First-principles data

Formula; Case; Theory; Remark; Core-level Zr 3d5/2 binding energy (from the vacuum level of the adsorbate-free surface, calibrated to one measured line) [eV]
hydroxylated (-111) face of monoclinic-phase ZrO2 bearing 4.5 bridging OH groups per square nanometer; "surface Zr atom (bonded to 6 O, and to N of the adsorbate; 1.5 Å below the adsorbate-free surface's top heavy atom) beside intact adsorbed NEt3, adsorbed at a surface density of 0.75 × 10¹⁴ per cm²"; PBEsol ΔSCF on r2SCAN+rVV10 geometries; "its lab check passed, but had no case like this; its calibration, in a metal, may not carry over; less sure for a transition metal in a compound"; 185.63